Simulation summary

Formula, System, Functional, Remark, Result
interstitial H near the interface of pseudomorphic Si0.75Ge0.25 on Si(001), "1.3 Å into the Si0.75Ge0.25 from interface 1, bonded to 2 Si at charge +1, bonded to 1 Si at charge -1", HSE06, one site in one model; a metastable level; its depth differs with its charge; this method missed its lab check; includes rebonding, vertical charge transition level above the Si0.75Ge0.25 VBM (charge +1 → 0) 0.75 eV; Franck-Condon relaxation energy in charge state 0 after the vertical transition from +1 0.06 eV; vertical charge transition level above the Si0.75Ge0.25 VBM (charge 0 → +1) 0.65 eV; Franck-Condon relaxation energy in charge state +1 after the vertical transition from 0 0.04 eV; mass-weighted structural difference between the equilibrium geometries in charge states +1 and 0 7.5 amu^½ Å
Si monovacancy in the vicinity of the Si0.75Ge0.25(001)/SiO2 interface with Si0.75Ge0.25 biaxially strained to the Si lattice parameter, "3.3 Å into Si0.75Ge0.25 from interface no. 2, site having 1 Ge and 3 Si atoms as bonding partners", HSE06, one site in one model; a metastable level; the defect moves or rebonds away from this site; a nearby site is lower; a lower state of another sort isn't counted; not converged with the cell's size; this method missed its lab check; includes rebonding, vertical charge transition level above the Si0.75Ge0.25 VBM (charge +2 → +1) -0.15 eV; mass-weighted structural difference between the equilibrium geometries in charge states +2 and +1 23.6 amu^½ Å
Si vacancy near the interface of HfO2/SiO2 on Si0.75Ge0.25(001) strained to Si, "7.3 Å into the Si0.75Ge0.25 from interface 1, the upper (001) face of Si0.75Ge0.25 against SiO2, at a site bonded to 2 Ge + 2 Si", HSE06, one site in one model; one charge is only metastable; a nearby site is lower; a lower state of another sort isn't counted; not converged with the cell's size; this method missed its lab check, vertical charge transition level above the Si0.75Ge0.25 VBM (charge +2 → +1) -0.16 eV; Franck-Condon relaxation energy in charge state +1 after the vertical transition from +2 0.17 eV; mass-weighted structural difference between the equilibrium geometries in charge states +2 and +1 2.6 amu^½ Å